| formula | symmetry | theory | E_form [eV/atom] |
|---|---|---|---|
| TiHfCAs | P-6m2 | rVV10 | -0.85 |